formula & space group & theory & result \\
\hline
rhombohedral ordered InAsS$_{0.5}$Te$_{2.5}$ & R3m & r²SCAN+rVV10 & lowest optical phonon at the zone centre (negative if imaginary) 13.17 cm⁻¹ \\
SrCaLa2Cu & P4/mmm & DFT-PBEsol & volume 36.8 Å³ per atom \\